1. C1 Hf2 N2 Zr1 (100) in Immm, 9.7-Å-thick slab: PBEsol calculated energy gap 0.00 eV
2. Ag2 Se1 Si1 Te2 in Cmc21: PET-OMAD-S (machine-learned potential) E_f -0.06 eV/atom
3. Be1 Cd1 Mg4 S3 Te3 in Cm: r2SCAN CBM effective mass 0.28 m0
4. InSbSe3, sheet: HSE06 (remark: doubtful) electron affinity (EA) 4.49 eV
5. In4TeSe2S in Pm, Pb substituting for In (site 4 of 8), 1 in 16: LDA (remark: doubtful: the moment doesn't fit the electron count, so bands are partly filled on this k-mesh) cell spin magnetic moment 0.630 μB, maximum site-projected spin moment 0.082 μB
6. In5GaP3As3 in Pm, neutral Ga-on-In antisite (site 5 of 5), 24-atom cell: DD-r2SCANH calculated maximum bandgap in the neighbourhood of the Fermi energy 0.723 eV, calculated occupied-unoccupied gap 0.723 eV
7. Ga2 La5 in C2/c: vdW-DF-cx (remark: doubtful: it includes the strain energy of another functional's geometry) E_f -0.30 eV/atom
8. CuWO4 in P21/c, (001) surface, 7.9 Å film: N12 (remark: not the ground state) ionization energy 6.68 eV
9. C5 Ta2 Ti3 (010) in Immm, 8.7-Å-thick slab: r2SCAN workfunction 3.85 eV
10. In1 Ta3 (110) in P4/mmm, 7.2-Å-thick slab: SG4 density of states within about 0.2 eV of the Fermi energy 0.950 states/eV per atom
11. Au5 Ba1 (10-10) in P6/mmm, 16.0-Å-thick slab: r2SCAN+rVV10 density of states within about 0.2 eV of the Fermi energy 0.343 states/eV per atom
12. Ga2 Ge1 O4 in Ama2, Cd dopant on a Ga site, 1 out of 12: DD-r2SCANH calculated occupied-unoccupied gap 3.368 eV, cell spin magnetic moment 1 μB, maximum site-projected spin moment 0.192 μB
13. Ag1 Sc4 Zn5 in P4/mmm: r2SCAN E_f -0.34 eV/atom
14. Mn2GeI6, neutral Mn vacancy in a sheet, 36-atom cell: HSE06 (remark: not the ground state) ionization energy 6.20 eV
15. Mn1 Pt2 Zn8 (010) in Immm, 10.5-Å-thick slab: r2SCAN (remark: not the ground state; doubtful) spin polarisation near the Fermi level -5.92 %
16. Co1 Fe2 Ni3 (100) in Cmmm, 5.2-Å-thick slab: HSE06 (remark: doubtful) density of states within about 0.2 eV of the Fermi energy 0.264 states/eV per atom, spin polarisation near the Fermi level -3.63 %
17. S1 Se1 Te1 Zn3 (100) in Imm2, 6.1-Å-thick slab: HSE06@PBE ionization energy 5.83 eV
18. As2 Ba1 Fe1 Rh1 (100) in I-4m2, 4.0-Å-thick slab: PBEsol surface energy γ 1.13 J m⁻²
19. C4 Si1 Ta1 Ti2 in P3m1, B dopant on a C site (next to 3 Si and 1 Ta), 1 out of 16: r2SCAN unit cell dimension a 3.321 Å, c lattice constant 10.74 Å, average of the 4 shortest interatomic distances from the doping site 2.076 Å, relative change in mean atomic volume 0.993 %
20. La1 Mg2 Pt2 (100) in I4/mmm, 6.1-Å-thick slab: N12 (remark: doubtful) density of states within about 0.2 eV of the Fermi energy 0.352 states/eV per atom
21. TiPd2Zn in I4/mmm, V substituting for Ti, 1 in 8: HSE06 (remark: doubtful: it includes the strain energy of another functional's geometry) substitutional energy 0.24 eV
22. In2 Po5 in C2/m, atomically thin sheet, 1L: r2SCAN+D3(BJ) E_f -0.10 eV/atom
23. Cd1 Te3 Zn2 (010) in Imm2, 13.2-Å-thick slab: PBEsol ionization energy 5.18 eV
24. Ba1 Cl4 Zn1 in Pbcn: PBEsol calculated maximum bandgap in the neighbourhood of the Fermi energy 4.670 eV, calculated occupied-unoccupied gap 4.670 eV